compound, symmetry, system, functional, cell length a [Å], length of lattice vector c [Å], mean dopant-site bond length (CN = 13) [Å], relative variation of the volume per atom [%]
Al3Pd4Ge, "R3, #146", "Si incorporated on the Ge sublattice (SiGe), site fraction 1/4", DFT (PBE), 6.978, 8.465, 2.802, -0.676